[HSE06] O vacancy with added F near the amorphous SiO2/amorphous InGaZnO4 interface (model 2), 2.3 Å deep in a-InGaZnO4, measured from interface 1 (remark: one site in one model; not checked against measurements): energy required to remove the F atom to a free neutral atom at fixed defect charge +1 = 5.85 eV